Calculated properties

SiC (space group Amm2), (010) surface plane, 6.3 Å film
functional: DFT-LDA
remark: doubtful: it includes the strain energy of another functional's geometry
surface energy: 2.65 J/m2
observed: SiC (phase not stated): mean surface energy 2.8 J/m² (ceramic)

Fe2Si (space group P-3m1), Sb incorporated on the Si sublattice (Sb_Si), 8.33% Sb
functional: HISS
density of states within about 0.4 eV of the Fermi level: 0.303 states/eV per atom
spin polarisation near the Fermi level: -33.11 %
net spin moment of the cell: 57.7 μB
largest spin moment on one atom: 3.098 μB

Ta2O5 (space group Cmmm), Fe substituting for Ta, 1 in 8
functional: DFT (PBEsol)
net spin moment of the cell: 3 μB
largest spin moment on one atom: 1.977 μB

Rh5NbZr6 (space group Immm), (001) surface plane, 20.6 Å film
functional: r²SCAN+SOC
remark: doubtful: it includes the strain energy of another functional's geometry
surface energy: 1.61 J/m2

GaNi7As2 (space group I4/mmm), (100) surface plane, 7.2 Å film
functional: HSE06 hybrid DFT
remark: doubtful: it includes the strain energy of another functional's geometry
surface energy: 1.63 J/m2

TiN, Ce incorporated on the Ti sublattice (Ce_Ti), 1 in 16
functional: PBEsol+U
density of states within about 0.4 eV of the Fermi level: 0.416 states/eV per atom

BiSnTi4N2 (space group P-6m2)
functional: r2SCAN meta-GGA
density of states within about 0.4 eV of the Fermi level: 0.568 states/eV per atom

ordered MoS0.5Se1.5 (space group Pmm2), neutral Se vacancy (V_Se) (site 3 of 3), 48-atom cell
functional: M05-2X
theoretical widest gap near the Fermi level: 3.203 eV
theoretical gap between filled and empty levels: 3.203 eV